Calculated properties

With DFT (r2SCAN), we obtain for SrLa2Sc2O7 (space group I4/mmm) (remark: has imaginary modes) a most imaginary phonon frequency of -150 cm-1, a highest phonon frequency of 777 cm-1 and a highest longitudinal phonon frequency at gamma of 744 cm-1.
With r2SCAN+U, we obtain for cubic Pb2MnTeO6 (space group Fm-3m) (remark: has imaginary modes) a most imaginary phonon frequency of -144 cm-1 and a highest phonon frequency of 714 cm-1.
Calculations on γ-Fe with DFT (r2SCAN) (remark: has imaginary modes) yield a most imaginary phonon frequency of -64 cm-1 and a highest phonon frequency of 326 cm-1.
With DFT (r2SCAN), we obtain for Heusler LiAg2Sn (remark: has imaginary modes) a most imaginary phonon frequency of -22 cm-1 and a highest phonon frequency of 278 cm-1.
Calculations on hexagonal ZrRhGa (space group P-62m) with DFT (r2SCAN) (remark: has imaginary modes) yield a most imaginary phonon frequency of -97 cm-1 and a highest phonon frequency of 237 cm-1.
Calculations on hexagonal Pb5(PO4)3Cl (space group P63/m) with DFT (r2SCAN) (remark: has imaginary modes) yield a most imaginary phonon frequency of -36 cm-1 and a highest phonon frequency of 1084 cm-1.
With r2SCAN+U, we obtain for tetragonal Li6FeCl8 (space group I4/mmm) (remark: has imaginary modes) a most imaginary phonon frequency of -163 cm-1 and a highest phonon frequency of 400 cm-1.
Calculations on monoclinic BiMnGeO5 (space group C2/c) with r2SCAN+U (remark: has imaginary modes) yield a most imaginary phonon frequency of -52 cm-1, a highest phonon frequency of 813 cm-1 and a highest longitudinal phonon frequency at gamma of 804 cm-1.